When rhombohedral Ge2 Si1 Sn5 in R3m, no. 160 is calculated with PBEsol (remark: doubtful: the cell and its end members may not have kept one structure), the energy of mixing from GeSi3 and GeSn3 in the R3m structure is 39.69 meV/atom.